First-principles data

fcc indium, (001) facet, 9.6 Å thick layer
functional: PBE
average nearest-neighbor distance: 3.367 Å
slab thickness between the outermost nuclei: 7.181 Å

Pb3S2Se (space group Immm, #71), neutral Se vacancy, 30-atom cell, μi = μi(pure element)
functional: PW91
remark: doubtful: it includes the strain energy of another functional's geometry
defect formation energy: 1.71 eV

AuYS2 (space group P3m1, #156), (11-20) facet, 8.8 Å thick layer
functional: revPBE
remark: doubtful: it includes the strain energy of another functional's geometry
surface energy: 0.19 J/m2

ordered BiSeI0.5Br0.5 (space group Pmn21, #31)
functional: PET-OMAD-S (machine-learned potential)
atomic volume: 30.8 Å^3/atom

LiAg (space group P63/mmc, #194), (10-10) facet, 7.6 Å thick layer
functional: PBEsol
remark: doubtful: it includes the strain energy of another functional's geometry
surface energy: 0.78 J/m2

ordered NiP0.5As0.5 (space group C2/m, #12), (010) facet, 5.2 Å thick layer
functional: r2SCAN
vacuum work function: 5.00 eV

Nb2MoN3 (space group Cmcm, #63), (100) facet, 4.4 Å thick layer
functional: r2SCAN+D3(BJ)-ATM
vacuum work function: 4.02 eV

Co2Pt3Ni (space group C2/m)
functional: PBEsol
lattice parameter along the a axis: 13.71 Å
unit-cell edge length b: 2.667 Å
c-axis lattice parameter: 4.496 Å
density: 16.16 g/cm3
average nearest-neighbor distance: 2.582 Å
conventional unit-cell parameter β: 107.8 °

c-boron arsenide, (110) facet, 8.5 Å thick layer
functional: r2SCAN+D3(BJ)
electron affinity: 4.71 eV

NbReGe4 (space group C2/m, #12), (100) facet, 8.3 Å thick layer
functional: PBEsol
surface energy: 1.46 J/m2

MnNiF4 (space group Cmmm), neutral Mn vacancy, 24-atom cell
functional: mBJ
remark: not the ground state
theoretical ε(lowest unoccupied) − ε(highest occupied): 1.519 eV

Mg5ZnO6 (space group Cmmm, #65)
functional: LDA
theoretical direct gap Eg,dir: 3.844 eV

NbWMo (space group Fmm2), (010) surface, 11.3 Å film
functional: PBE
vacuum work function: 4.73 eV

NaSnP (space group P63mc, #186), neutral Na vacancy, 24-atom cell, μi = μi(pure element)
functional: PBE+D3
remark: doubtful: it includes the strain energy of another functional's geometry
defect formation energy: 1.66 eV

ordered InTe0.5Se0.5, 2D slab
functional: PBEsol
remark: doubtful
electron affinity: 4.11 eV

In2HfSiO7 (space group Cm, #8)
functional: MACE-MPA-0+D3(BJ) (machine-learned potential)
atomic volume: 13.8 Å^3/atom

marcasite-type FeSe2 (space group Pnnm), Ir substituting for Fe, 1 in 8
functional: PBE
remark: doubtful
net magnetic moment of the simulation cell (spin only): 0.990 μB
highest spin moment of any atom: 0.208 μB

Al3AsSb2 (space group Cm, #8), neutral Sb antisite on the Al site (next to 1 As and 3 Sb), 30-atom host supercell
functional: PBEsol
theoretical maximum bandgap in the neighbourhood of the Fermi energy: 0.484 eV
theoretical ε(lowest unoccupied) − ε(highest occupied): 0.098 eV

HfZrGeSiO8 (space group I-4)
functional: B3LYP
theoretical energy band gap: 6.44 eV

w-boron nitride, (11-20) facet, 8.9 Å thick layer
functional: PBE
electron affinity: 2.80 eV
experimental value: BN (cubic, F-43m): electron affinity -0.3 eV

TiNbO4 (space group I-4m2, #119), (100) facet, 5.9 Å thick layer
functional: WC
density of electronic states g(E) within roughly 0.2 eV on either side of the Fermi level: 0.360 states/eV per atom
spin polarisation of the electronic states near the Fermi level: 22.26 %
highest spin moment of any atom: 0.315 μB

InGaAlAs3, thin film exposing the (11-20) face, approximately 8 Å thick, indexed in the ordered unit cell, with N on the outermost As sites
functional: LDA
electron affinity: 4.40 eV

ordered GaTe0.5Se0.5 (space group P-6m2, #187), Ga-site Si (next to 1 Ga and 3 Te), 1 out of 16
functional: PBE+D3(BJ)
lattice parameter along the a axis: 3.937 Å
c-axis lattice parameter: 16.28 Å
average distance from the dopant site to its 4 nearest neighbors: 2.551 Å
lattice volume change on a per-atom basis: -0.853 %

dimanganese boride (space group I4/mcm, #140), (101) facet, 8.0 Å thick layer
functional: revPBE
remark: doubtful: it includes the strain energy of another functional's geometry
surface energy: 3.38 J/m2